Calculated properties

| Compound | Space group | Case | Functional | V/N [Å3/atom] |
|---|---|---|---|---|
| Pb$_{2}$CoZnS$_{4}$ | No. 123 | - | PBEsol | 24.1 |
| BaAlGe | No. 187 | (0001) plane strained biaxially by +1.5% | PBE+D3(BJ) | 28.3 |